| compound | symmetry | system | theory | mean atomic volume [Å³ per atom] |
|---|---|---|---|---|
| LiNb2O4 | Fd-3m, cubic | - | PET-OMat-S (machine-learned potential) | 11.6 |
| Sn2CO2 | I-4m2, tetragonal | at 3 gigapascals | SevenNet-l3i5 (machine-learned potential) | 14.7 |